Computed values

A neutral Se vacancy (site 2 of 2) in Pb6S2Se3Te [P-1] (36-atom cell, from the pure elements) was studied in hybrid DFT (HSE06) (remark: doubtful: it includes the strain energy of another functional's geometry), where its formation energy equals 2.29 eV.
A neutral Co-on-Al antisite in CoCuAl [P3m1] (27-atom cell, from the pure elements) was studied in SevenNet-0 (machine-learned potential), where its formation energy equals -0.07 eV.
A neutral Ga-on-In antisite (site 2 of 4) in In2Ga2P3As [R3m] (48-atom cell, from the pure elements) was studied in DFT-PBEsol, where its formation energy equals -0.53 eV.
A neutral Zn-on-Ta antisite (Zn(Ta)) in TaCu2Zn3 [P4/mmm, tetragonal] (24-atom cell, from the pure elements) was studied in DFT-PBEsol, where its formation energy equals 0.54 eV.
A neutral Ag vacancy (5-fold site) in SrAg4 [I4/mmm] (25-atom cell, Ag-rich) was studied in DFT-PBEsol, where its formation energy equals 0.61 eV.
Within SevenNet-l3i5 (machine-learned potential), the neutral Au vacancy (V(Au)) in HfAuAl [F-43m, cubic] (48-atom cell, from the pure elements) is found to have a formation energy of 2.24 eV.
Within r2SCAN+D4, a neutral In interstitial in La5InTe4 [I4/m] (30-atom cell, from the pure elements) is found to have a formation energy of 2.64 eV.
Within PET-OMat-S (machine-learned potential), neutral H at an interstitial site (H(i)) in Mn2NiGe [P4/mmm, tetragonal] (32-atom cell, from the pure elements) is found to have a formation energy of -0.25 eV.